Calculated properties

Task: estimate the DFT-PBEsol result for F substituting for O (next to 1 Nb) in Mg3Nb2O8 (space group C2/m) (1 in 16).
Answer: lattice parameter along the a axis 10.37 Å, unit-cell edge length b 6.133 Å, unit-cell parameter c 5.220 Å, mean shortest interatomic distance from the doping site 2.100 Å and relative change in mean atomic volume 0.425 %

Task: estimate the DFT (r2SCAN) result for rhombohedral Co3IrNb2 (space group #166).
Answer: lattice parameter along the a axis 4.758 Å, unit-cell parameter c 12.21 Å, density 11.54 g/cm3, mean distance to the closest neighbouring atom 2.527 Å and avg. distance from Ir to its 6 NNs 2.455 Å

Task: estimate the DFT (r2SCAN) result for Ti2Ag3 (space group I4/mmm).
Answer: lattice parameter along the a axis 3.402 Å, unit-cell parameter c 14.86 Å, density 8.097 g/cm3, mean distance to the closest neighbouring atom 2.827 Å and avg. distance from Ag to its 10 NNs 2.857 Å

Q: What does DFT-PBEsol give for a (100) film of RbIn4I5 (about 11 Å thick ({310} on the underlying cubic axes))?
A: The lattice parameter along the a axis is 6.909 Å, the unit-cell edge length b is 10.92 Å, the mean distance to the closest neighbouring atom is 3.261 Å and the thickness d from the bottommost to the topmost atom is 9.506 Å.

Task: estimate the DFT (r2SCAN) result for tetragonal InZnAu4Sr (space group #119).
Answer: lattice parameter along the a axis 7.160 Å, unit-cell parameter c 5.523 Å, density 12.38 g/cm3, mean distance to the closest neighbouring atom 2.831 Å and minimum distance between any two atoms 2.761 Å

Task: estimate the DFT (r2SCAN) result for orthorhombic Ga3AsSb2 (space group #25).
Answer: lattice parameter along the a axis 4.234 Å, unit-cell edge length b 12.70 Å and unit-cell parameter c 5.961 Å

Task: estimate the DFT (r2SCAN) result for hexagonal VNbTa2N4 (space group #187).
Answer: lattice parameter along the a axis 2.903 Å and unit-cell parameter c 11.28 Å

Task: estimate the DFT (r2SCAN) result for RuCo2CuAl4 (space group P4/mmm).
Answer: lattice parameter along the a axis 4.110 Å and unit-cell parameter c 5.777 Å

Q: What does DFT-PBEsol give for Pd replacing Ir in tetragonal IrUSi3 (space group #107) (site fraction 1/5)?
A: The lattice parameter along the a axis is 4.127 Å, the unit-cell parameter c is 9.674 Å, the average distance from the dopant site to its 5 nearest neighbors is 2.348 Å and the relative change in mean atomic volume is 0.113 %.

Task: estimate the DFT (r2SCAN) result for YFe2GeP (space group I4mm).
Answer: lattice parameter along the a axis 3.899 Å and unit-cell parameter c 9.656 Å

Q: What does DFT (r2SCAN) give for Ru replacing Fe in cubic FeMoV2 (space group #225) (site fraction 1/8)?
A: The lattice parameter along the a axis is 5.922 Å, the average distance from the dopant site to its 8 nearest neighbors is 2.588 Å and the relative change in mean atomic volume is 0.939 %.

Q: What does DFT (r2SCAN) give for Zr2Co12P7 (space group P-6)?
A: The lattice parameter along the a axis is 8.838 Å and the unit-cell parameter c is 3.545 Å.

Q: What does DFT (r2SCAN) give for Pb replacing Sn in cubic SnFe3C (space group #221) (site fraction 1/8)?
A: The lattice parameter along the a axis is 3.912 Å and the relative change in mean atomic volume is 9.672 %.

Q: What does DFT (r2SCAN) give for Pb replacing In (site 6 of 7) in monoclinic GaIn7As6Sb2 (space group #6) (site fraction 1/14)?
A: The lattice parameter along the a axis is 10.75 Å, the unit-cell edge length b is 4.381 Å, the unit-cell parameter c is 10.72 Å, the average distance from the dopant site to its 4 nearest neighbors is 2.817 Å and the relative change in mean atomic volume is 1.392 %.

Q: What does DFT (r2SCAN) give for S substituting for Se (next to 1 Ag) in CaLaAgSe3 (space group P21/m) (1 in 12)?
A: The lattice parameter along the a axis is 8.510 Å, the unit-cell edge length b is 4.172 Å, the unit-cell parameter c is 9.274 Å, the mean shortest interatomic distance from the doping site is 2.556 Å and the relative change in mean atomic volume is -0.854 %.

Q: What does DFT (r2SCAN) give for Pb substituting for Sn in Zn2SnSiO6 (space group C2) (1 in 4)?
A: The lattice parameter along the a axis is 10.13 Å, the unit-cell edge length b is 9.789 Å, the unit-cell parameter c is 5.575 Å, the average distance from the dopant site to its 4 nearest neighbors is 2.072 Å and the relative change in mean atomic volume is 0.747 %.